Computed values

r2SCAN+rVV10 predicts that YCuTeS (space group Pnma) has a G of 24 GPa and a Young's modulus (Y) of 64 GPa.

r2SCAN gives Ti4CoC2 (space group Cmcm) a G of 120 GPa and a Young's modulus (Y) of 297 GPa.

r2SCAN predicts that ScVN2 (space group Fd-3m) has a G of 180 GPa and a Young's modulus (Y) of 433 GPa.

r2SCAN gives Zr₂Ir₃Pt₃ (space group P4mm) a G of 142 GPa and a Young's modulus (Y) of 361 GPa.